formula  system  method  remark  result
0.25 ML O(hcp)/Ru(0001)-(2×2)  C atom (in C4F5; bonded to 2 F and C, and to Ru of the surface) of reacted hexafluorobutadiene (split into F (on Ru) and C4F5 (on O and Ru)), adsorption density 0.99 nm⁻²  PBEsol ΔSCF on r2SCAN+rVV10 geometries  its lab check passed, but had no case like this; other products may be lower  C 1s binding energy (referenced to the Fermi level, calibrated to one measured line) 287.21 eV
gaseous trimethoxyphosphine (P(OMe)3)  C atom (bonded to 3 H and O; one of 3 alike), one molecule in free space  RPBE ΔSCF on r2SCAN+rVV10 geometries  -  EB(C 1s) (E_vac = 0, calibrated to one experimental line) 292.21 eV; ΔBE(C 1s) vs. gas-phase CH4 (reference C bonded to 4 H) 1.37 eV